{"formula": "SrCuScS3", "sg": "Cmcm", "case": "La on Sr's site, in the growth that favours it most", "xc": "r2SCAN with HSE06 band edges", "formation energy with Fermi level at valence band top (charge +1) [eV]": -0.89, "formation energy with Fermi level at valence band top (charge 0) [eV]": 0.96}